compound & space group & case & functional & cell parameter a [Å] & cell parameter along the c axis [Å] & ρ [g/cm^3] & mean NN distance [Å] & shortest C–neighbor distance in the first coordination shell [Å] & largest C–ligand distance in the first coordination shell [Å] & experiment \\
\hline
15R-SiC & R3m & +0.8% uniaxial strain along [11-20] & HSE06 & 3.076 & 37.68 & 3.220 & 1.882 & 1.881 & 1.891 & unstrained SiC (15R, R3m): a = 3.08, c = 37.801 Å, density = 3.21 g/cm³ \\